LDA gives an isolated sheet of Sn2Ge2SeTe3 [Pm] (number of layers: 1) (remark: doubtful) an electron affinity χ of 3.86 eV.
r2SCAN+rVV10 gives neutral V_Al (site 3 of 7) in Al7P6As [Cm] (42-atom host supercell) (remark: doubtful: the moment doesn't fit the electron count, so bands are partly filled on this k-mesh) a total magnetic moment per cell of 2.504 μ_B and a maximum spin magnetic moment on a single atom of 0.284 μ_B.
PBE+D3(BJ) predicts that SnPtS4 [P2/m] (remark: without LO-TO splitting) has a highest optical phonon frequency at Γ of 333 cm^-1.
r2SCAN predicts that neutral Si_Pt in ThPt2Si2 [Immm] ((100) biaxial strain ε = -1.2%, 25-atom cell, relative to the pure elements) (remark: doubtful: it includes the strain energy of another functional's geometry) has a formation enthalpy of 1.93 eV.